- hydroxylated anatase TiO2(001), with 4.7 terminal OH per nm², Ti atom (in C6H18N3O3Ti; bonded to 3 N, and to O of the surface) of the adsorbed product of the step O-Ti(NMe2)3* + O3 → O-Ti(NMe2)2(NMeCH2-OOOH)* (earlier: Ti(NMe2)4 binds at O-H and loses NMe2 as HNMe2), coverage 0.78 per nm²: r2SCAN ΔSCF on r2SCAN+rVV10 geometries (remark: not checked against measurements; the real surface's full reconstruction is left out; the product may have lower forms; less sure for a transition metal in a compound) core-level Ti 2p3/2 binding-energy shift (relative to Ti bonded to 4 N in gaseous Ti(NMe2)4) 0.86 eV, initial-state part of the Ti 2p3/2 shift (relative to Ti bonded to 4 N in gaseous Ti(NMe2)4) 1.64 eV, final-state (screening) part of the Ti 2p3/2 shift (relative to Ti bonded to 4 N in gaseous Ti(NMe2)4) -0.78 eV
- pristine TiN(100), surface Ti atom (bonded to 5 N, and to Si of the adsorbate; 0.1 Å below the adsorbate-free surface's top heavy atom) beside intact adsorbed SiCl2, coverage 0.86 per nm²: RPBE ΔSCF on r2SCAN+rVV10 geometries (remark: its lab check passed, but had no case like this) binding energy offset of the titanium 2p3/2 photoemission peak from the substrate's own peak -0.14 eV
- clean (001) face of TiSi2 in the C54 structure, surface Ti atom (bonded to H and 8 Si, and to Si of the adsorbate; 0.1 Å above the adsorbate-free surface's top heavy atom) beside intact adsorbed SiH3(NiPr2), coverage 0.64 per nm²: PBEsol ΔSCF on r2SCAN+rVV10 geometries (remark: its lab check passed, but had no case like this; the thin slab distorts; the surface is metastable, as it has a lower form; a bond of the surface opens) binding energy offset of the titanium 2p3/2 photoemission peak from the substrate's own peak 0.44 eV